| Formula | Symmetry | Theory | Remark | Result |
|---|---|---|---|---|
| AgBiTe2 | R-3m | GGA-PBEsol | - | elastic constant C13 49.21 GPa; elastic constant C33 74.65 GPa; elastic constant C44 27.11 GPa; Poisson's ratio (Hill average) 0.343; longitudinal speed of sound in a polycrystal 3.207 km/s; transverse speed of sound in a polycrystal 1.569 km/s |
| NbTa3 | P4/mmm | DFT-LDA | - | elastic constant C13 166.5 GPa; elastic constant C33 296.7 GPa; elastic constant C44 58.97 GPa; Poisson's ratio (Hill average) 0.368; longitudinal speed of sound in a polycrystal 4.352 km/s; transverse speed of sound in a polycrystal 1.990 km/s |
| Hf2GaC | R-3m | GGA-PBEsol | - | elastic constant C13 77.53 GPa; elastic constant C33 251.6 GPa; elastic constant C44 90.30 GPa; Drude plasma energy (mean over directions) 4.473 eV; Drude plasma energy (in the basal plane) 5.109 eV; Drude plasma energy (along c) 2.793 eV |
| PdNiAuSn | I-4m2 | GGA-PBEsol | - | elastic constant C13 166.6 GPa; elastic constant C33 175.2 GPa; elastic constant C44 55.08 GPa; Drude plasma energy (mean over directions) 6.532 eV; Drude plasma energy (in the basal plane) 6.133 eV; Drude plasma energy (along c) 7.263 eV |
| LaPdCuGa | R3m | GGA-PBEsol | - | elastic constant C13 59.10 GPa; elastic constant C33 105.8 GPa; elastic constant C44 20.21 GPa; Drude plasma energy (mean over directions) 4.910 eV; Drude plasma energy (in the basal plane) 5.660 eV; Drude plasma energy (along c) 2.871 eV |
| Lu2SbTe | P4/mmm | GGA-PBEsol | - | elastic constant C13 14.73 GPa; elastic constant C33 189.0 GPa; elastic constant C44 22.34 GPa; Poisson's ratio (Hill average) 0.267; longitudinal speed of sound in a polycrystal 3.651 km/s; transverse speed of sound in a polycrystal 2.058 km/s |
| Sc2In3Ga3N8 | P3m1 | GGA-PBEsol | - | elastic constant C13 106.6 GPa; elastic constant C33 247.8 GPa; elastic constant C44 53.41 GPa; Poisson's ratio (Hill average) 0.324; longitudinal speed of sound in a polycrystal 6.367 km/s; transverse speed of sound in a polycrystal 3.250 km/s |
| VPd2Cu | P4/mmm | DFT-LDA | - | elastic constant C13 179.6 GPa; elastic constant C33 285.7 GPa; elastic constant C44 118.6 GPa; Poisson's ratio (Hill average) 0.324; longitudinal speed of sound in a polycrystal 5.648 km/s; transverse speed of sound in a polycrystal 2.881 km/s |
| RbZnP | P6_3/mmc | GGA-PBEsol | - | elastic constant C13 10.74 GPa; elastic constant C33 57.65 GPa; elastic constant C44 17.36 GPa; Poisson's ratio (Hill average) 0.219; longitudinal speed of sound in a polycrystal 4.421 km/s; transverse speed of sound in a polycrystal 2.650 km/s |
| RhCu2Ga | P4/mmm | HSE | - | elastic constant C13 118.1 GPa; elastic constant C33 234.6 GPa; elastic constant C44 92.80 GPa; Poisson's ratio (Hill average) 0.306; longitudinal speed of sound in a polycrystal 5.239 km/s; transverse speed of sound in a polycrystal 2.768 km/s |
| MgCd4Se5 | I-4 | GGA-PBEsol | - | elastic constant C13 45.08 GPa; elastic constant C33 62.46 GPa; elastic constant C44 22.19 GPa; Poisson's ratio (Hill average) 0.364; longitudinal speed of sound in a polycrystal 3.698 km/s; transverse speed of sound in a polycrystal 1.711 km/s |
| Ba2Ca2P2O | I4/mmm | GGA-PBEsol | - | elastic constant C13 23.47 GPa; elastic constant C33 92.86 GPa; elastic constant C44 23.78 GPa; Poisson's ratio (Hill average) 0.233; longitudinal speed of sound in a polycrystal 4.902 km/s; transverse speed of sound in a polycrystal 2.891 km/s |
| Cs3AuCl2 | I4/mmm | rev-vdW-DF2 | - | elastic constant C13 2.45 GPa; elastic constant C33 32.91 GPa; elastic constant C44 3.15 GPa; Poisson's ratio (Hill average) 0.288; longitudinal speed of sound in a polycrystal 2.236 km/s; transverse speed of sound in a polycrystal 1.221 km/s |
| CuZr2N | R-3m | GGA-PBEsol | - | elastic constant C13 107.2 GPa; elastic constant C33 202.3 GPa; elastic constant C44 93.23 GPa; Drude plasma energy (mean over directions) 3.472 eV; Drude plasma energy (in the basal plane) 3.569 eV; Drude plasma energy (along c) 3.269 eV |
| Al4CO4 | I-4 | HISS | - | elastic constant C13 116.6 GPa; elastic constant C33 194.2 GPa; elastic constant C44 115.4 GPa; Poisson's ratio (Hill average) 0.280; longitudinal speed of sound in a polycrystal 8.995 km/s; transverse speed of sound in a polycrystal 4.973 km/s |
| ZrZnGa2 | P4/mmm | HSE | - | elastic constant C13 60.17 GPa; elastic constant C33 222.1 GPa; elastic constant C44 67.95 GPa; Poisson's ratio (Hill average) 0.226; longitudinal speed of sound in a polycrystal 5.296 km/s; transverse speed of sound in a polycrystal 3.153 km/s |
| SrMgCu2 | R-3m | GGA-PBEsol | - | elastic constant C13 18.72 GPa; elastic constant C33 57.99 GPa; elastic constant C44 15.18 GPa; Drude plasma energy (mean over directions) 5.722 eV; Drude plasma energy (in the basal plane) 6.337 eV; Drude plasma energy (along c) 4.234 eV |
| Fe5Al4Si | P4/mmm | GGA-PBEsol | - | elastic constant C13 144.7 GPa; elastic constant C33 305.8 GPa; elastic constant C44 154.4 GPa; largest spin moment on one atom 0.765 μB; Poisson's ratio (Hill average) 0.253; longitudinal speed of sound in a polycrystal 7.667 km/s |
| Mg2Ga2Se3Te2 | P-3m1 | rev-vdW-DF2 | - | elastic constant C13 13.09 GPa; elastic constant C33 51.81 GPa; elastic constant C44 14.26 GPa; Poisson's ratio (Hill average) 0.255 |
| ZnIn2PbCl6 | R3 | GGA-PBEsol | - | elastic constant C13 21.86 GPa; elastic constant C33 20.22 GPa; elastic constant C44 6.21 GPa; Poisson's ratio (Hill average) 0.414; longitudinal speed of sound in a polycrystal 2.668 km/s; transverse speed of sound in a polycrystal 1.024 km/s |
| Co2IrAl3 | P4/mmm | GGA-PBEsol | - | elastic constant C13 140.9 GPa; elastic constant C33 354.5 GPa; elastic constant C44 143.9 GPa; largest spin moment on one atom 0.158 μB; Poisson's ratio (Hill average) 0.258; longitudinal speed of sound in a polycrystal 6.421 km/s |
| ScZr3 | P-6m2 | HSE | - | elastic constant C13 50.93 GPa; elastic constant C33 141.0 GPa; elastic constant C44 46.78 GPa; Poisson's ratio (Hill average) 0.256; longitudinal speed of sound in a polycrystal 5.216 km/s; transverse speed of sound in a polycrystal 2.986 km/s |
| MoZn2Al | P4/mmm | HSE | - | elastic constant C13 112.6 GPa; elastic constant C33 205.9 GPa; elastic constant C44 107.0 GPa; Poisson's ratio (Hill average) 0.270; longitudinal speed of sound in a polycrystal 5.845 km/s; transverse speed of sound in a polycrystal 3.282 km/s |
| AcHgO6I | P312 | GGA-PBEsol | - | elastic constant C13 77.30 GPa; elastic constant C33 120.8 GPa; elastic constant C44 43.84 GPa; Poisson's ratio (Hill average) 0.367; longitudinal speed of sound in a polycrystal 4.443 km/s; transverse speed of sound in a polycrystal 2.037 km/s |
| InY2Ag | P4/mmm | GGA-PBEsol | - | elastic constant C13 59.89 GPa; elastic constant C33 99.27 GPa; elastic constant C44 44.29 GPa; Poisson's ratio (Hill average) 0.303; longitudinal speed of sound in a polycrystal 4.049 km/s; transverse speed of sound in a polycrystal 2.153 km/s |
| Mo2RuNi | I4/mmm | GGA-PBEsol | - | elastic constant C13 209.9 GPa; elastic constant C33 448.8 GPa; elastic constant C44 174.4 GPa; Drude plasma energy (mean over directions) 6.769 eV; Drude plasma energy (in the basal plane) 7.110 eV; Drude plasma energy (along c) 6.030 eV |
| RbY2TlTe4 | P-6m2 | GGA-PBEsol | - | elastic constant C13 21.98 GPa; elastic constant C33 57.94 GPa; elastic constant C44 21.82 GPa; Poisson's ratio (Hill average) 0.261; longitudinal speed of sound in a polycrystal 3.118 km/s; transverse speed of sound in a polycrystal 1.774 km/s |
| BaMnSb | P4/nmm | r²SCAN | not the ground state | elastic constant C13 28.71 GPa; elastic constant C33 50.16 GPa; elastic constant C44 15.90 GPa; largest spin moment on one atom 4.216 μB; Poisson's ratio (Hill average) 0.283; longitudinal speed of sound in a polycrystal 3.380 km/s |
| CaAl2ZrO6 | R3 | GGA-PBEsol | - | elastic constant C13 74.99 GPa; elastic constant C33 227.0 GPa; elastic constant C44 88.74 GPa; Poisson's ratio (Hill average) 0.258; longitudinal speed of sound in a polycrystal 7.983 km/s; transverse speed of sound in a polycrystal 4.562 km/s |
| ZrAl2Ge | I4/mmm | GGA-PBEsol | - | elastic constant C13 46.84 GPa; elastic constant C33 205.3 GPa; elastic constant C44 62.66 GPa; Poisson's ratio (Hill average) 0.233; longitudinal speed of sound in a polycrystal 6.314 km/s; transverse speed of sound in a polycrystal 3.727 km/s |
| VNbO5 | P4/nmm | PBEsol+U+D3(BJ)-ATM | - | elastic constant C13 43.56 GPa; elastic constant C33 38.52 GPa; elastic constant C44 30.70 GPa; Poisson's ratio (Hill average) 0.273 |
| Al3As2Sb | P3m1 | DFT-LDA | - | elastic constant C13 36.38 GPa; elastic constant C33 133.4 GPa; elastic constant C44 32.00 GPa; Poisson's ratio (Hill average) 0.271; Vickers hardness (empirical estimate) 5.524 GPa; longitudinal speed of sound in a polycrystal 5.386 km/s |